hydroxylated α-cristobalite SiO₂(101) (single silanols, 4.9 OH/nm²), band of the antisymmetric C-H stretch of CH3 bonded to Ga (4 modes per cell) at the reacting site after the step O-SiMe3* + GaMe3 → O-GaMe2* + SiMe4 (earlier: SiMe3(NMe2) binds at O-H and loses NMe2 as HNMe2), in-plane cell area of 1.6 nm²
functional: r2SCAN+rVV10
remark: such values missed their lab check in r2SCAN+rVV10; the product may have lower forms
harmonic wavenumber of the band's lowest mode: 3107 cm-1
harmonic wavenumber of the band's highest mode: 3127 cm-1
harmonic wavenumber (as seen by a field normal to the surface): 3116 cm-1
harmonic wavenumber (as seen by a field parallel to the surface): 3110 cm-1